First-principles data

AgAu, (11-20) thin film, ~9 Å thick ({110} of the parent cubic lattice)
functional: GGA-PBEsol
density of states within about 0.2 eV of the Fermi energy: 0.323 states/eV per atom

LaFe4P12 (space group Im-3), Ni substituting for Fe, 25% Ni
functional: GGA-PBEsol
remark: doubtful
density of states within about 0.4 eV of the Fermi energy: 0.225 states/eV per atom

orthorhombic ordered Ge0.5Si0.5O2 (010) (space group Cmmm), thickness t = 12.3 Å
functional: PBE0@PBE
computed lowest direct bandgap: 5.019 eV

clinopyroxene MgGeO3 (space group C2/c), (001) surface, 5.1 Å film
functional: GGA-PBEsol
IP: 6.4 eV

cubic zirconium dodecaboride (001) (space group Fm-3m), thickness t = 7.4 Å
functional: GGA-PBE
vacuum work function: 5.4 eV

GeSi7 (space group P-43m), neutral Ge interstitial, 32-atom cell, Ge-rich
functional: GGA-PBEsol
remark: doubtful: it includes the strain energy of another functional's geometry
energy of formation: 3.3 eV

In4AlP5 (space group Cm), neutral P vacancy (site 3 of 5), 30-atom cell, from the pure elements
functional: DFT-LDA
remark: doubtful: it includes the strain energy of another functional's geometry
energy of formation: 2.6 eV

ordered InTe0.5Se0.5, tellurium-site arsenic (As_Te) in a sheet, substituted fraction x = 1/9
functional: r²SCAN
remark: doubtful: it includes the strain energy of another functional's geometry
substitution energy E_sub: 1.5 eV